Calculated properties

Compound & Symmetry & System & Functional & Remark & Result \\
\hline
Ga3Ni2 & P-3m1 & monocrystalline, zero surface specularity, mean over crystallographic orientations & PBEsol + a Boltzmann size-effect model & not checked against measurements; its bulk resistivity comes from a calculation that missed its lab check & 295 K resistivity of a square nanowire, 5 nm × 5 nm cross-section 34.5 uOhm cm; 295 K resistivity of a square nanowire, 10 nm × 10 nm cross-section 21.0 uOhm cm; 295 K resistivity of a square nanowire, 20 nm × 20 nm cross-section 14.0 uOhm cm; 295 K resistivity of a square nanowire, 50 nm × 50 nm cross-section 9.83 uOhm cm \\
non-crystalline SiO2 with 4.1 surface OH groups per square nanometer & - & reaction O-H* + MoCl5 → O-MoCl4* + HCl at a full inhibitor layer of benzotriazole (bound by benzotriazole + OH* → C6H4N3* + H2O; 2.1 per nm²), less one molecule per cell,, 1.45 nm² supercell, gas pressure 10 Pa & transition-state theory on optB88-vdW//r2SCAN+rVV10 & not checked against measurements; one patch of a glass that a learned potential made; the reference layer relaxed to a lower form; the slab has a lower form; with estimated vibrations & log10 of the net turnover frequency in s⁻¹ at 250 °C, neglecting competing reactions 2.3; log10 of the net turnover frequency in s⁻¹ at 400 °C, neglecting competing reactions 1.5; log10 of the net turnover frequency in s⁻¹ at 550 °C, neglecting competing reactions 1.1 \\